r²SCAN gives Sr₂Ca₂Pd₃ in C2/m, monoclinic a plasma frequency of 3.38 eV, a rms Fermi velocity of 5.57 ×10⁵ m/s, a resistivity times mean free path of 25.1 ×10⁻¹⁶ Ω m², a lowest plasma frequency of 2.74 eV, a highest plasma frequency of 4.15 eV and a resistivity times mean free path along best axis of 16.9 ×10⁻¹⁶ Ω m².

r²SCAN predicts that YScAl in P6̄2m, hexagonal has a plasma frequency of 2.77 eV, a rms Fermi velocity of 3.15 ×10⁵ m/s, a resistivity times mean free path of 22.4 ×10⁻¹⁶ Ω m², a lowest plasma frequency of 1.01 eV, a highest plasma frequency of 4.58 eV and a resistivity times mean free path along best axis of 8.57 ×10⁻¹⁶ Ω m².